Calculated properties

Compound & Space group & System & experimental value & Method & Remark & Result \\
\hline
HfZr2Co3 & P-3m1 & (10-10) surface, 11.5 Å film & - & DFT-PBEsol & - & D(E) averaged from about 0.2 eV below to about 0.2 eV above E_F 0.931 states/eV per atom; spin polarization around the Fermi energy -1.55 %; largest local magnetic moment (spin contribution) 0.552 μB \\
tetragonal NbTa4C4 & I4/m & (001) slab, 6.7 Å thin film & - & HISS+SOC & doubtful & D(E) averaged from about 0.2 eV below to about 0.2 eV above E_F 0.264 states/eV per atom \\
Nb2W2Mo3 & C2/m & (100) surface, 9.9 Å film & - & DFT (r2SCAN) & - & specific surface energy 3.30 J/m² \\
hexagonal Zn2Sc & P6/mmm & neutral zinc antisite on the scandium site, 36-atom simulation cell, Sc-rich chemical potentials & - & DFT-PBEsol & - & energy of formation 1.96 eV \\
6H-SiC & P63mc & - & band gap 3.0 eV (6H, indirect) & hybrid DFT (HSE06) & - & calculated max. energy gap near E_F 2.950 eV; calculated HOMO-LUMO energy gap ΔE_HL 2.950 eV \\
tetragonal ordered AlP0.8Sb0.2 & I-4 & (100) slab, 17.7 Å thin film & - & SCAN+rVV10 & doubtful: it includes the strain energy of another functional's geometry & specific surface energy 1.58 J/m² \\
tetragonal Ir4Cr & I4/m & (001) slab, 3.8 Å thin film & - & PBEsol+DMFT & - & largest local d moment surviving at long times in the paramagnet 3.819 μB; largest instantaneous d-shell magnetic moment 4.007 μB \\
monoclinic ordered Hf0.25Zr0.75PdGe & Pm & - & - & DFT (r2SCAN) & - & Θ_D (elastic) 380.0 K \\
tetragonal Au5ScY4 & P4/mmm & (110) slab, 7.4 Å thin film & - & hybrid DFT (HSE06) & - & E_vac − E_F 3.34 eV \\
keatite (SiO2) & P43212 & substitutional iridium impurity at the silicon site (site 1 of 2), substituted fraction x = 1/12 & - & r2SCAN+rVV10 & - & total spin moment m_s of the cell 3 μB; largest local magnetic moment (spin contribution) 1.462 μB \\
HfTi3S2Se4Te2 & Cm & - & - & vdW-DF-C09 & doubtful & D(E) averaged from about 0.4 eV below to about 0.4 eV above E_F 0.356 states/eV per atom \\
PtCuAl6 & P4/mmm & neutral Al-on-Pt antisite, 32-atom cell, from the pure elements & - & revTPSS & doubtful: it includes the strain energy of another functional's geometry & energy of formation 1.98 eV \\
Fe4CoNi3B4 & Amm2 & neutral B-on-Fe antisite (next to 4 B, 1 Co, 3 Fe and 7 Ni), 36-atom cell, from the pure elements & - & DFT-PBEsol & - & energy of formation 1.40 eV \\
hexagonal AlIrLu & P-62m & (10-10) slab, 17.9 Å thin film & - & hybrid DFT (HSE06) & - & calculated band gap 0.00 eV \\
tetragonal WV2HfN2 & P4mm & (110) slab, 6.5 Å thin film & - & DFT-PBEsol & - & specific surface energy 2.18 J/m² \\
chalcopyrite ZnSiAs2 & I-42d & substitutional niobium impurity at the zinc site, substituted fraction x = 1/10 & undoped ZnSiAs2 (chalcopyrite, I-42d): band gap 1.7 eV (300 K, direct) & DD-RSH-CAM & - & calculated max. energy gap near E_F 0.579 eV; calculated HOMO-LUMO energy gap ΔE_HL 0.579 eV; total spin moment m_s of the cell 1 μB; largest local magnetic moment (spin contribution) 0.728 μB \\